{"compound": "LiNbGa₂ (311)", "space_group": "P4/mmm, tetragonal", "method": "r²SCAN", "WF [eV]": 3.83}
{"compound": "Y₁₀AuP₅S₄ (110)", "space_group": "P4/mmm, tetragonal", "method": "r²SCAN", "WF [eV]": 2.90}
{"compound": "TaMoRe₂ (221)", "space_group": "Fm3̄m, cubic", "method": "r²SCAN", "WF [eV]": 4.27}
{"compound": "Ga₈Ge (031)", "space_group": "Fmmm, orthorhombic", "method": "r²SCAN", "WF [eV]": 4.18}
{"compound": "MgCu₂Si₂ (114)", "space_group": "I4/mmm, tetragonal", "method": "GGA-PBEsol", "WF [eV]": 4.57}
{"compound": "Sc₇Ti₄N₁₂ (021)", "space_group": "P1̄, triclinic", "method": "r²SCAN", "WF [eV]": 3.04}
{"compound": "L10 NiPt (201)", "space_group": "P4/mmm, tetragonal", "method": "r²SCAN", "WF [eV]": 4.76}
{"compound": "MnCo₃ (041)", "space_group": "Cmmm, orthorhombic", "method": "r²SCAN", "WF [eV]": 4.80}